DFT results

At the HSE06 level, an adatom of H on free-standing monolayer WS2 (2H) under 4% biaxial tension (remark: the same atoms are lower as another defect; such sites, shapes and spins missed their lab check) shows a h_H above the outer atomic plane (q = -1) of 1.09 Å and a QB(H) at q = -1 of -0.05 e.
At the RPBE//rev-vdW-DF2 level, cyclo[CH₂CH₂CH₂CH₂CH]* + * → cyclo[CH₂CH₂CH₂CHCH]* + H* over Rh(211) shows an ETS − EIS, with the adsorbed reactant as initial state of 0.08 eV.
According to r2SCAN + Boltzmann transport with a constant relaxation time, tetragonal PdTeI (P4₂/mmc) (relaxed using the r2SCAN functional) (remark: this method missed its lab check on Hall coefficients for a constant mean free path; without dispersion, so weakly bound layers or chains may lie too far apart; so anisotropic that a polycrystal's value can lie far from the mean) has a 295 K ordinary Hall coeff. (low field, B along a, − for electrons, + for holes) of -1.19 ×10⁻¹⁰ m³/C, a low-field ordinary Hall coefficient RH at 295 K for B ∥ c of -116 ×10⁻¹⁰ m³/C and a direction-averaged initial slope dρ_H/dB of the ordinary Hall resistivity at 295 K (negative if electron-like) of -39.4 ×10⁻¹⁰ m³/C.
According to CCSD(T)//ωB97X-D3(BJ), the gas-phase addition reaction of WO₂Cl₂ with H₂ giving W(OH)₂Cl₂ (remark: not checked against measurements; strong spin-orbit coupling is left out; its basis overbinds saddles with such heavy atoms, so the barrier is probably too low) has a 298 K activation enthalpy for the singlet channel measured from the separated-reactant asymptote of 248.0 kJ mol⁻¹.